At the r2SCAN+rVV10 level, CuNi₂Te₃ (P2₁/m, monoclinic) shows a mean Bader charge (Cu) of 0.17 e, a mean Bader charge (Ni) of 0.06 e and a mean Bader charge (Te) of -0.09 e. According to DFT-r2SCAN, Sr2Ir3PtAs4 (P-4m2) has a sizes of spin moments (with spin-orbit coupling, Ir) of 0.00 μB. At the r2SCAN+rVV10 level, Cl₆NaRbTc (P-31c, trigonal) shows a volume of 30.0 Å³/atom. According to DFT-r2SCAN, AuLa₂Pt₃Sb₄ (P-4m2, tetragonal) has a permittivity at 633 nm (ε1) of 3.1 and a permittivity at 633 nm (ε2) of 19. According to DFT-r2SCAN, As₄Ca₂IrNi₃ (P-4m2, tetragonal) has an elastic constant (C11) of 161 GPa, an elastic constant (C12) of 83.4 GPa, an elastic constant (C13) of 93.3 GPa, an elastic constant (C33) of 199 GPa, an elastic constant (C44) of 52.3 GPa and an elastic constant (C66) of 35.0 GPa. At the DFT-r2SCAN level, Al₂HfSc₅ (Pbam, orthorhombic) shows a bulk modulus of 70 GPa. At the r2SCAN+U level, CaFe₂O₂₄P₆Ti₂ (R3, rhombohedral) shows a field gradient Vzz (Ca) of -5.25 ×10²¹ V/m², a field gradient's asymmetry (Ca) of 0.00, a quadrupole coupling size (Ca) of 5.18 MHz and a highest NQR line (Ca) of 1.11 MHz. According to DFT-r2SCAN, Ac₃O₈PuRb₄ (R-3m, rhombohedral) has a net moment of 0.31 μB/atom. At the DFT-r2SCAN level, FeRh14Cu (Amm2) shows an energy of formation of 0.01 eV/atom. At the r2SCAN+rVV10 level, matlockite-type bismuthyl iodide shows a shear modulus of 22.4 GPa, a Young's modulus of 55.9 GPa, a Poisson ratio of 0.25, a density of 7.94 g/cm³, a hydrostatic bulk modulus of 28.2 GPa and a universal anisotropy index of 2.5. As measured, it has a density of 7.92 g/cm³ (tetragonal, 298 K). According to DFT-r2SCAN, InPd₂Sr₂ (Fdd2, orthorhombic) has a unscreened plasma energy of free electrons of 2.27 eV, a least unscreened plasma energy over polarisations of 1.73 eV, a lowest plasmon of 6.96 eV, a plasmonic quality −ε1/ε2 at 633 nm of 0.66, a sunlight absorbed by an opaque piece of 39 % and a daylight through a 10 nm film of 41 %. At the DFT-r2SCAN level, Rb2KPdF6 (I4/m) shows a nearest neighbours (Pd–F) of 1.96 Å, a nearest neighbours (K–F) of 2.53 Å and a nearest neighbours (Rb–F) of 2.89 Å. At the r2SCAN+rVV10 level, La₃OSc (Pm-3m, cubic) shows a plasma frequency of 4.12 eV, a rms Fermi velocity of 4.56 ×10⁵ m/s and a resistivity times mean free path of 13.7 ×10⁻¹⁶ Ω m². At the r2SCAN+U level, CuIrO₅Sr (C2/c, monoclinic) shows a states at the Fermi level of 0.043 per eV per atom. At the DFT-r2SCAN level, AuPd₄Ti₄ (I4/mmm, tetragonal) shows an energy of formation of -0.49 eV/atom. According to r2SCAN+U, KCo(HCO₂)₃ (potassium cobalt formate) (P6₃22, hexagonal) has a field gradient Vzz (C) of 4.30 ×10²¹ V/m², a field gradient's asymmetry (C) of 0.50, a field gradient Vzz (O) of -11.5 ×10²¹ V/m², a field gradient's asymmetry (O) of 0.59, a quadrupole coupling size (O) of 7.11 MHz and a highest NQR line (O) of 2.01 MHz. At the r2SCAN+rVV10 level, C₁₈H₁₄Cl₂CoN₄ (Pc, monoclinic) shows a volume of 11.3 Å³/atom. According to DFT-r2SCAN, CdGaPr (P-62m, hexagonal) has a nearest neighbours (Cd–Ga) of 2.86 Å and a nearest neighbours (Pr–Ga) of 3.13 Å. At the r2SCAN+rVV10 level, CrGeSe₃ (P2₁/m, monoclinic) shows a shear modulus of 22.8 GPa, a Young's modulus of 57.6 GPa, a Poisson ratio of 0.26, a density of 5.52 g/cm³, a hydrostatic bulk modulus of 33.0 GPa and a universal anisotropy index of 4.9. At the DFT-r2SCAN level, Ca4PdAg2 (R-3m) shows a width of hyperbolic range of 0.00 eV and a mean interband ε2 from 800 to 2500 nm of 44. At the r2SCAN+U level, Cl₅LiPu (C2/c, monoclinic) shows a sizes of spin moments (with spin-orbit coupling, Pu) of 3.67 μB and a net spin moment (with spin-orbit coupling) of 3.86 μB per formula unit. According to DFT-r2SCAN, Ga₅In₂Zn₄ (P-1, triclinic) has a field gradient Vzz (In) of -5.18 ×10²¹ V/m², a field gradient's asymmetry (In) of 0.68, a quadrupole coupling size (In) of 96.7 MHz and a highest NQR line (In) of 15.5 MHz. According to DFT-r2SCAN, HfMgY₂ (P4/mmm, tetragonal) has a volume of 27.4 Å³/atom. At the DFT-r2SCAN level, V4W5Mo2 (C2/m) shows an electrons per atom (filled shells, V 3d) of 3.9, a band centre from the Fermi level (filled shells, V 3d) of -1.58 eV, an electrons per atom (filled shells, W 5d) of 5.0, a band centre from the Fermi level (filled shells, W 5d) of -2.56 eV, an electrons per atom (filled shells, Mo 4d) of 5.3 and a band centre from the Fermi level (filled shells, Mo 4d) of -2.54 eV.